Computed values

free-standing ZrO2 slab (parent phase: polar orthorhombic Pca21, orientation: (111), cation layers: 5), polar c axis, 1×2 supercell, 3 F⁻ adsorbed on the positive surface and as many O replaced by F on the negative surface per 92 Å² cell by r²SCAN+rVV10 (remark: the same calculation in HSE06 missed its lab check; the k-mesh can miss a band edge) => ionization energy from the bulk VBM at the positive polar surface 7.11 eV, depth of the bulk valence band maximum below the vacuum level of the negative polar face 6.72 eV
m-HfO2 (010) slab in vacuum (P21/c, 7 cation layers), pristine surface by one-shot HSE06 on r²SCAN+rVV10 orbitals and geometries (remark: not checked against measurements; the k-mesh can miss a band edge) => average ionization potential of the two surfaces 9.09 eV, electron affinity averaged over both surfaces 3.50 eV, calculated electronic band gap (counting any surface states) 5.59 eV